When the point defect Fe_{Pt} in In5PtCa (P4/mmm) (1 in 4) is calculated with r²SCAN, the cell length a is 4.693 Å, the unit-cell parameter c is 7.527 Å, the average distance from the dopant site to its 8 nearest neighbors is 2.757 Å and the relative change in volume per atom is -0.276 %.
We ran AM05 on the point defect In_{Al} in AlPtFeHf (F-43m) (1 in 8) and found that its DOS within ~0.4 eV of EF is 0.602 states/eV per atom, its electron spin polarization in an energy window around EF is 21.58 %, its net magnetic moment of the simulation cell (spin only) is 7.96 μB and its highest spin magnetic moment among all atomic sites is 1.168 μB.
We ran HSE06 on the (11-20) surface of Cr4GeC2As (P-6m2) (7.3 Å film) (remark: doubtful: it includes the strain energy of another functional's geometry) and found that its specific surface energy is 1.68 J m-2.
When a neutral Cu-on-Ir antisite (next to 12 Ir) in Ir3Cu (P4/mmm) (32-atom cell, Cu-rich) is calculated with r²SCAN, the formation enthalpy is 0.88 eV.
When the point defect Li_{V} in V2MgO4 (I4_1/amd) (1 in 8) is calculated with r²SCAN, the cell length a is 5.859 Å, the unit-cell parameter c is 8.497 Å, the average distance from the dopant site to its 6 nearest neighbors is 2.104 Å and the relative change in volume per atom is -0.778 %.
When Ni5V (Cmmm) is calculated with PET-OMat-S (machine-learned potential) (remark: without LO-TO splitting), the highest optical phonon frequency at Γ is 284 cm-1.
We ran r²SCAN on BaCaNi (P21/m) and found that its E_form is -0.02 eV atom⁻¹.
We ran r²SCAN on V2Al2O7 (C2/c) and found that its average volume per atom is 11.4 Å³ per atom.
We ran r²SCAN+SOC on the point defect V_{Sb}× in GaIn2AsSb2 (I-4m2) (30-atom cell, from the pure elements) (remark: doubtful: it includes the strain energy of another functional's geometry) and found that its formation enthalpy is 2.60 eV.
When the (110) surface of Ta2Mo (I4/mmm) (4.5 Å film) is calculated with SevenNet-l3i5 (machine-learned potential), the specific surface energy is 1.92 J m-2.
When the (100) surface of Pt2NiZn (I4/mmm) (5.8 Å film) is calculated with MACE-MPA-0 (machine-learned potential), the specific surface energy is 1.70 J m-2.
When the (001) surface of NiIrMo2Ge2 (P-4m2) (12.6 Å film) is calculated with r²SCAN+rVV10, the total magnetic moment per atom is 0.29 μ_B/atom.
We ran r²SCAN on the (010) surface of Mo3GeSi5 (Imm2) (14.4 Å film) and found that its E_vac − EF is 4.75 eV.
We ran HSE06 on Hg2Rb4O (C2/m) and found that its DOS within ~0.2 eV of EF is 0.295 states/eV per atom.
When the (110) surface of Ir2HfMg (P4/mmm) (11.4 Å film) is calculated with r²SCAN, the E_vac − EF is 4.56 eV.
When a neutral In-on-Hf antisite (13-fold site) in Hf6PdIn2 (P-62m) (27-atom cell) is calculated with vdW-DF3-opt2, the DOS within ~0.4 eV of EF is 0.859 states/eV per atom.